Simulation summary

a-HfO2 on a-Al2O3, O vacancy (charge +2; 0.1 Å into the amorphous Al2O3 from the interface; nearest its centre are O at 2.1 Å, Al at 2.1 Å and O at 2.4 Å) in a stack by PBEsol on HSE06 geometries (remark: atoms' shifts narrowly missed their lab check; one small model of the interface; includes a wider rearrangement of the stack; atoms move off their sites; a lower structure may be missing) -> defect-induced chemical shift of the oxygen 1s binding energy (initial state, one atom, lower-valued of 2 environments at 3.2 Å from the defect centre) -0.65 eV, defect-induced O 1s core-level binding energy shift (initial-state approximation, single atom at 3.2 Å from the defect centre, higher-valued of 2 groups there) 0.28 eV, initial-state Al 2p binding energy shift due to the defect, for a single atom 3.2 Å from the defect centre 0.23 eV, initial-state Al 2p binding energy shift due to the defect, for a single atom 3.4 Å from the defect centre 0.18 eV, initial-state O 1s binding energy shift due to the defect, for a single atom 3.4 Å from the defect centre 0.26 eV
Al2O3 (amorphous) on MoS2 (monolayer), O dangling bond (backed by two Al) with F in place of the O (charge 0; 2.0 Å into the amorphous Al2O3 from the interface; nearest its centre are F at 0.0 Å, Al at 1.8 Å and Al at 2.0 Å) in a stack by PBEsol on HSE06+D3(BJ) geometries (remark: atoms' shifts narrowly missed their lab check; one small model of the interface) -> initial-state O 1s binding energy shift due to the defect, for a single atom 3.1 Å from the defect centre 0.10 eV, initial-state Al 2p binding energy shift due to the defect, for a single atom 3.2 Å from the defect centre 0.01 eV, defect-induced chemical shift of the oxygen 1s binding energy (initial state, one atom, lower-valued of 2 environments at 3.3 Å from the defect centre) -0.06 eV, defect-induced O 1s core-level binding energy shift (initial-state approximation, single atom at 3.3 Å from the defect centre, higher-valued of 2 groups there) 0.07 eV, initial-state Al 2p binding energy shift due to the defect, for a single atom 3.3 Å from the defect centre 0.06 eV, initial-state Al 2p binding energy shift due to the defect, for a single atom 3.5 Å from the defect centre 0.03 eV
SiO2 on polar 4H-SiC surfaces, interstitial H (charge +1; 1.1 Å into the amorphous SiO2 from the interface at the Si face (0001) of 4H-SiC; nearest its centre are H at 0.0 Å, C at 1.1 Å and H at 1.8 Å) in a stack by PBEsol on HSE06 geometries (remark: atoms' shifts narrowly missed their lab check; one small model of the interface) -> defect-induced chemical shift of the oxygen 1s binding energy (initial state, one atom, lower-valued of 2 environments at 3.1 Å from the defect centre) 0.35 eV, defect-induced O 1s core-level binding energy shift (initial-state approximation, single atom at 3.1 Å from the defect centre, higher-valued of 2 groups there) 0.48 eV, initial-state O 1s binding energy shift due to the defect, for a single atom 3.4 Å from the defect centre 0.25 eV, defect-induced chemical shift of the oxygen 1s binding energy (initial state, one atom, lower-valued of 2 environments at 3.5 Å from the defect centre) 0.25 eV, defect-induced O 1s core-level binding energy shift (initial-state approximation, single atom at 3.5 Å from the defect centre, higher-valued of 2 groups there) 0.44 eV, defect-induced chemical shift of the silicon 2p binding energy (initial state, one atom, lower-valued of 2 environments at 3.5 Å from the defect centre) 0.25 eV
SiO2/Si(001) stack compressed biaxially by 1.5%, O dangling bond (backed by one Si) (charge -1; 5.4 Å into the amorphous SiO2 from the interface; nearest its centre are O at 0.0 Å, Si at 1.5 Å and O at 2.7 Å) in a stack by PBEsol on HSE06 geometries (remark: atoms' shifts narrowly missed their lab check; one small model of the interface) -> initial-state O 1s binding energy shift due to the defect, for a single atom 0.0 Å from the defect centre -4.11 eV, initial-state Si 2p binding energy shift due to the defect, for a single atom 1.5 Å from the defect centre -2.52 eV, mean defect-induced chemical shift of the oxygen 1s binding energy (initial state, 2 atoms, lower-valued of 2 environments at 2.7 Å from the defect centre) -1.47 eV, defect-induced O 1s core-level binding energy shift (initial-state approximation, single atom at 2.7 Å from the defect centre, higher-valued of 2 groups there) -1.37 eV, initial-state O 1s binding energy shift due to the defect, for a single atom 3.1 Å from the defect centre -1.17 eV, defect-induced chemical shift of the oxygen 1s binding energy (initial state, one atom, lower-valued of 2 environments at 3.2 Å from the defect centre) -0.99 eV